Computed values

According to DFT-LDA, the antipolar Pbca phase of HfO2 with Gd substituted on 6.25% of the cation sites and 1.56% of the O sites vacant for charge compensation (epitaxial constraint: polar phase (111), biaxial strain +3%, orientation of lowest energy for this phase, 1 SQS, Hf30Gd2O63) (remark: not checked against measurements) has a smallest of the three pseudocubic lattice parameters of 5.075 Å, a median of the three pseudocubic lattice parameters of 5.082 Å and a longest pseudocubic lattice parameter of 5.236 Å.

According to DFT-LDA, orthorhombic Pca2₁ ZrO2 (εxx = εyy = +3% referred to the polar phase's (011) plane, this phase's own lowest-energy orientation) (remark: not checked against measurements) has a smallest of the three pseudocubic lattice parameters of 5.023 Å, a median of the three pseudocubic lattice parameters of 5.057 Å and a longest pseudocubic lattice parameter of 5.370 Å.

At the r2SCAN meta-GGA level, polar orthorhombic (Pca21) HfO2 with La on 6.25% of the cation sites and compensating vacancies on 1.56% of the O sites (epitaxial constraint: polar phase (111), biaxial strain +2%, orientation of lowest energy for this phase, 1 SQS, Hf30La2O63) (remark: not checked against measurements) shows a smallest of the three pseudocubic lattice parameters of 5.102 Å, a median of the three pseudocubic lattice parameters of 5.137 Å and a longest pseudocubic lattice parameter of 5.328 Å.

According to r2SCAN+rVV10, antipolar orthorhombic (Pbca) ZrO2 with Ba on 6.25% of the cation sites and W on 6.25% of the cation sites (stress-free, one quasi-random Zr28Ba2W2O64 cell) (remark: not checked against measurements) has a smallest of the three pseudocubic lattice parameters of 5.086 Å, a median of the three pseudocubic lattice parameters of 5.131 Å and a longest pseudocubic lattice parameter of 5.280 Å.

According to HSE06 hybrid DFT, t-phase ZrO2 (space group P42/nmc) with 3.12 cation% Si and 3.12 cation% Sn (zero external stress, random alloy modelled by one Zr30SiSnO64 SQS) (remark: not checked against measurements) has a smallest of the three pseudocubic lattice parameters of 5.067 Å, a median of the three pseudocubic lattice parameters of 5.070 Å and a longest pseudocubic lattice parameter of 5.221 Å.

At the DFT (PBEsol) level, Sr,Nb co-doped antipolar orthorhombic Pbca Hf0.5Zr0.5O2 with 6.25% Sr and 12.5% Nb on the cation sites (zero external stress, random alloy modelled by one Hf13Zr13Nb4Sr2O64 SQS) (remark: not checked against measurements) shows a smallest of the three pseudocubic lattice parameters of 5.020 Å, a median of the three pseudocubic lattice parameters of 5.077 Å and a longest pseudocubic lattice parameter of 5.248 Å.

According to r2SCAN meta-GGA, antipolar orthorhombic (Pbca) Hf0.5Zr0.5O2 with Mg on 6.25% of the cation sites and compensating vacancies on 3.12% of the O sites (clamped to the polar phase's (001) plane at +2% biaxial strain, in its own lowest orientation, one quasi-random Hf15Zr15Mg2O62 cell) (remark: not checked against measurements) has a smallest of the three pseudocubic lattice parameters of 4.958 Å, a median of the three pseudocubic lattice parameters of 5.157 Å and a longest pseudocubic lattice parameter of 5.341 Å.

At the DFT (PBEsol) level, Sc,Mo co-doped antipolar orthorhombic Pbca HfO2 with 6.25% Sc and 3.12% Mo on the cation sites (zero external stress, random alloy modelled by one Hf29Sc2MoO64 SQS) (remark: not checked against measurements) shows a smallest of the three pseudocubic lattice parameters of 4.981 Å, a median of the three pseudocubic lattice parameters of 5.040 Å and a longest pseudocubic lattice parameter of 5.209 Å.

At the DFT-LDA level, monoclinic (P21/c) HfO2 with Al on 3.12% of the cation sites and H on 1.56% of the anion sites (stress-free, one quasi-random Hf31AlO63H cell) (remark: not checked against measurements) shows a smallest of the three pseudocubic lattice parameters of 5.047 Å, a median of the three pseudocubic lattice parameters of 5.125 Å and a longest pseudocubic lattice parameter of 5.221 Å.

According to DFT-LDA, Al,Nb co-doped antipolar orthorhombic Pbca HfO2 with 6.25% Al and 6.25% Nb on the cation sites (epitaxial constraint: polar phase (001), biaxial strain +2%, orientation of lowest energy for this phase, 1 SQS, Hf28Al2Nb2O64) (remark: not checked against measurements) has a smallest of the three pseudocubic lattice parameters of 4.836 Å, a median of the three pseudocubic lattice parameters of 5.040 Å and a longest pseudocubic lattice parameter of 5.282 Å.

At the DFT (PBEsol) level, polar orthorhombic (Pca21) ZrO2 with Zn on 3.12% of the cation sites and compensating vacancies on 1.56% of the O sites (epitaxial constraint: polar phase (111), biaxial strain 0%, orientation of lowest energy for this phase, 1 SQS, Zr31ZnO63) (remark: not checked against measurements) shows a smallest of the three pseudocubic lattice parameters of 5.051 Å, a median of the three pseudocubic lattice parameters of 5.080 Å and a longest pseudocubic lattice parameter of 5.257 Å.

According to r2SCAN meta-GGA, the antipolar Pbca phase of HfO2 with Nd substituted on 6.25% of the cation sites and 1.56% of the O sites vacant for charge compensation (epitaxial constraint: polar phase (001), biaxial strain 0%, orientation of lowest energy for this phase, 1 SQS, Hf30Nd2O63) (remark: not checked against measurements) has a smallest of the three pseudocubic lattice parameters of 5.054 Å, a median of the three pseudocubic lattice parameters of 5.094 Å and a longest pseudocubic lattice parameter of 5.275 Å.

At the DFT-LDA level, the antipolar Pbca phase of HfO2 with Lu substituted on 6.25% of the cation sites and 1.56% of the O sites vacant for charge compensation (epitaxial constraint: polar phase (001), biaxial strain 0%, orientation of lowest energy for this phase, 1 SQS, Hf30Lu2O63) (remark: not checked against measurements) shows a smallest of the three pseudocubic lattice parameters of 4.987 Å, a median of the three pseudocubic lattice parameters of 5.013 Å and a longest pseudocubic lattice parameter of 5.188 Å.

At the DFT (PBEsol) level, tetragonal (P42/nmc) ZrO2 with Ba on 6.25% of the cation sites and Nb on 12.5% of the cation sites (stress-free, one quasi-random Zr26Nb4Ba2O64 cell) (remark: not checked against measurements; the tetragonal cell is distorted, and is tetragonal only on average) shows a smallest of the three pseudocubic lattice parameters of 5.127 Å, a median of the three pseudocubic lattice parameters of 5.132 Å and a longest pseudocubic lattice parameter of 5.308 Å.

According to r2SCAN+rVV10, t-phase ZrO2 (space group P42/nmc) with 3.12 cation% La and 3.12 cation% V (zero external stress, random alloy modelled by one Zr30LaVO64 SQS) (remark: not checked against measurements) has a smallest of the three pseudocubic lattice parameters of 5.098 Å, a median of the three pseudocubic lattice parameters of 5.105 Å and a longest pseudocubic lattice parameter of 5.217 Å.

At the DFT-LDA level, polar orthorhombic (Pca21) Hf0.5Zr0.5O2 with Sr on 3.12% of the cation sites and compensating vacancies on 1.56% of the O sites (clamped to the polar phase's (111) plane at +3% biaxial strain, in its own lowest orientation, one quasi-random Zr16Hf15SrO63 cell) (remark: not checked against measurements) shows a smallest of the three pseudocubic lattice parameters of 5.070 Å, a median of the three pseudocubic lattice parameters of 5.084 Å and a longest pseudocubic lattice parameter of 5.260 Å.